First-principles data

1. (10-11) Ba₂C₆MgN₆O₆ surface in R-3: DFT-r2SCAN (remark: perhaps lowered by a distortion) surface energy per unit area 0.5 J/m²
2. K2MgZnF6 in P4/mmm: DFT-r2SCAN equilibrium crystal shape (ECS) elongation 1, degree of flatness of the equilibrium particle shape 1.01, Wulff area ratio A_{hkl}/A_total for the dominant form 59 %, mean surface energy of the equilibrium morphology 0.60 J/m², ΔE_f (5 nm particle) -3.138 eV/atom, Wulff crystal sphericity 0.862
3. Ba2GdCu2CoO7 in Pmmm: r2SCAN+U E_f -2.2 eV/atom
4. Bi₄Sb₂Se₃ in P-3m1: HSE06+D3 volume per atom 28 Å3/atom
5. (011) Ir₃Si₅Y₂ surface in Ibam: DFT-r2SCAN work function φ 4.2 eV
6. millerite (NiS) in R3m: DFT-r2SCAN calculated density 5.40 g/cm³, decomposition energy (negative if stable) 36 meV per atom, cohesive energy 4.24 eV/atom, electronic DOS g(E_F) 0.33 per eV per atom [experimental value: density = 5.5 g/cm³ (millerite, given as specific gravity), cohesive energy = 4.12 eV per atom (millerite)]
7. Nb₂TaW₂ in Cmcm, La at infinite dilution: DFT-r2SCAN solution energy of La relative to its pure element 2.81 eV, ΔH_sol(La) at saturation 2.81 eV, volume change per La solute atom 9.6 Å³
8. MgPt₅Sb in P4/mmm, neutral vacant platinum site (Va_Pt), Pt-rich: DFT-r2SCAN defect formation enthalpy ΔH_f 1.3 eV
9. NbS₆Ta₂ in C2/m: r2SCAN+D4 bulk modulus B 41 GPa
10. N₈Ti₇Zr in Fm-3m, neutral vacant nitrogen site (Va_N): DFT-r2SCAN change in net magnetic moment per vacancy 0.00 μB
11. (001) C₂Ca₁₁N₁₀ surface in P4₂/mnm: DFT-r2SCAN (remark: about 0.7 eV more on a face of like energy; a learned potential puts a cut that couldn't be used 0.33 J/m² lower) electron affinity χ from a semilocal functional 1.60 eV, VBM depth below vacuum (semi-local functional) 2.74 eV
12. P₂Ru₄Zn in Pnma: RPBE (remark: on (100)) RPBE electric double-layer capacitance 13.9 μF/cm², RPBE potential of zero charge U_PZC -0.26 V
13. Mn2Ni5Si in P4/mmm, elements: metals: DFT-r2SCAN lowest antisite pair formation energy 0.08 eV
14. Ir₃Sc₄Zn in I4/mmm: DFT-r2SCAN volume per atom 17 Å3/atom
15. CuNaTe in P6₃/mmc: DFT-HSE06 calculated energy gap 1.7 eV
16. Ti16Fe15As in Fm-3m: DFT-r2SCAN calculated density 6.36 g/cm³, decomposition energy (negative if stable) 40 meV per atom, cohesive energy 4.87 eV/atom, electronic DOS g(E_F) 0.64 per eV per atom